monoclinic HfO₂, (F_O–N_O) defect complex, charge +1, spin 1/2, on the O site with 3 Hf at a mean 2.08 Å and the O site with 3 Hf at a mean 2.08 Å, about C1 symmetry, nucleus: O with 3 Hf at 2.03 to 2.15 Å, 2.72 Å from the atom with the most spin
functional: HSE
remark: this charge is never the stable one
p contribution to the site's PAW-sphere spin magnetisation: 0.036 electrons

beta-Si₃N₄, (Mg_Si–Hᵢ) defect complex, charge 0, spin 1/2, about Cs symmetry, nucleus: N with 3 Si at 1.74 to 1.77 Å, 2.83 Å from the atom with the most spin, mean of 2 alike
functional: HSE
p contribution to the site's PAW-sphere spin magnetisation: 0.066 electrons

α-quartz SiO₂ in P3₂21, trigonal, (Ge_Si–Oᵢ) defect complex, charge -1, spin 1/2, about C1 symmetry, nucleus: O with 1 Si at 1.79 Å, 1 Ge at 1.81 Å and 1 O at 2.04 Å, part of the defect, 2.04 Å from the atom with the most spin
functional: HSE
p contribution to the site's PAW-sphere spin magnetisation: 0.417 electrons

theta-Al2O3 in C2/m, interstitial H, charge 0, spin 1/2, about Cs symmetry, nucleus: O with 4 Al at 1.82 to 2.00 Å, 2.25 Å from the atom with the most spin, mean of 2 alike
functional: HSE
remark: this charge is never the stable one
p contribution to the site's PAW-sphere spin magnetisation: 0.021 electrons

InGaZnO4 in P2/m, Al on Ga's site next to a vacancy of Zn, Ga and Zn ordered in rows, charge -1, spin 1/2, about C1 symmetry, nucleus: O with 3 In at 2.09 to 2.10 Å, 3.07 Å from the atom with the most spin
functional: HSE
remark: this charge is never the stable one
p contribution to the site's PAW-sphere spin magnetisation: 0.030 electrons

Si₂N₂O in Cmc2₁, orthorhombic, point defect B_Si, charge +1, spin 1, about C1 symmetry, nucleus: O with 1 B at 1.42 Å and 1 Si at 1.64 Å, 2.49 Å from the atom with the most spin
functional: HSE
p contribution to the site's PAW-sphere spin magnetisation: 0.072 electrons

wurtzite ZnO in P63mc, F on O's site next to a vacancy of Zn, charge +1, spin 1, about Cs symmetry, nucleus: O with 4 Zn at 1.95 to 1.98 Å, 3.03 Å from the atom with the most spin, mean of 2 alike
functional: HSE
p contribution to the site's PAW-sphere spin magnetisation: 0.028 electrons